DFT results

* Te6As7P (space group Pm): rev-vdW-DF2 volume per atom 25.5 Å³ per atom
* Sc2Co3Ga (space group P63/mmc), (10-10) surface, 4.3 Å film: HISS theoretical E_gap 0.00 eV
* Al3 Ca2 Pt1 (space group P6_3/mmc), neutral B_i center, 36-atom cell: r2SCAN largest host-atom relaxation distance 0.339 Å
* Rb2CuAuCl6 (space group I4/mmm), neutral Cl-on-Au antisite, 40-atom cell: r²SCAN+D4 (remark: doubtful) theoretical electronic gap between occupied and empty levels 0.000 eV
* Ba2 O4 V1 (space group I4/mmm), (001) face, 6.6 Å film: vdW-DF-cx near-Fermi-level density of states (DOS, window half-width ≈ 0.2 eV) 0.648 states/eV per atom, spin polarization near EF 73.55 %, maximum local spin moment 0.617 Bohr magnetons
* Heusler HfCu2Al (space group Fm-3m): HSE06 near-Fermi-level density of states (DOS, window half-width ≈ 0.4 eV) 0.254 states/eV per atom
* VCr2Mn (space group F-43m), (110) surface, 10.0 Å film: rMS-RPBEl (remark: doubtful: the run may have ended in a false, metastable or unconverged electronic or spin state) near-Fermi-level density of states (DOS, window half-width ≈ 0.2 eV) 0.732 states/eV per atom, spin polarization near EF 20.24 %, maximum local spin moment 3.692 Bohr magnetons
* Ca1 La2 Mg3 Pt4 (space group C222): HSE06 near-Fermi-level density of states (DOS, window half-width ≈ 0.4 eV) 0.434 states/eV per atom
* In3AlAs2Sb2 (space group Cm), Si substituting for Sb (site 1 of 4), 1 in 8: HSE06 theoretical max. energy gap near EF 0.251 eV, theoretical electronic gap between occupied and empty levels 0.000 eV
* O5 Se1 Sn1 (space group C2/c): HSE06 ΔHf -0.99 eV/atom
* Fe3 Pd1 Pt2 (space group P2/m): PBEsol magnetization M 1.61 μB per atom
* Ge1 Mg2 O8 Sn2 (space group C2/m), neutral V_O center (next to 3 Mg and 1 Sn), 26-atom cell, from the pure elements: MACE-MPA-0 (machine-learned potential) defect formation enthalpy ΔHf 3.96 eV
* La3Ru2Cu4 (space group C2/m): PBEsol lowest zone-center optical phonon frequency (negative if imaginary) 38.38 cm^-1
* Ga1 In1 P1 Sb1 (space group Pmm2), (100) face, 14.7 Å film: SOGGA E_vac − E_VBM 4.38 eV
* Ge1 La6 Te5 (space group C2/m): HSE06 theoretical E_gap 0.00 eV
* Au2 Cs1 P1 (space group Cmcm): GAM directionally averaged hole effective mass (harmonic mean) 0.641 mₑ
* Cd1 S1 Se4 Te1 Zn5 (space group P3): PBEsol (remark: doubtful) relative permittivity εr (electronic contribution, averaged over directions) 7.431, static refractive index n(0) averaged over directions 2.726
* SrMgAu2Ga2 (space group C2/m): PBEsol near-Fermi-level density of states (DOS, window half-width ≈ 0.4 eV) 0.361 states/eV per atom
* Ag1 Cu2 Fr3 Sb2 (space group C2/m): r2SCAN (remark: doubtful: the cell and its end members may not have kept one structure) mixing enthalpy with respect to R-3m Fr3Ag3Sb2 and R-3m Fr3Cu3Sb2 -0.939 meV per atom
* Au4AgCu2Sn5 (space group P3m1), neutral Sn vacancy (site 4 of 5), 36-atom cell: HISS (remark: doubtful) near-Fermi-level density of states (DOS, window half-width ≈ 0.4 eV) 0.299 states/eV per atom
* Ag1 Ca2 N1 (space group Cmcm), (110) face, 10.4 Å film: MS0 work function 2.51 eV
* Mo2 S8 Sn1 W1 (space group P3m1), neutral V_S center (site 2 of 8), 36-atom cell: GFN1-xTB (tight binding) (remark: doubtful: it relaxed to a cell whose proportions differ from the given one's by over 8%) near-Fermi-level density of states (DOS, window half-width ≈ 0.4 eV) 0.110 states/eV per atom
* Be1 Cd4 S3 Se2 (space group C2): r2SCAN S-wave velocity of the polycrystalline material 2.103 km s⁻¹, θD from elastic constants 243.8 K
* Hf3Pt2Se10 (space group C2/m), sheet, 1 layer: vdW-DF-C09 E_vac − E_VBM 5.46 eV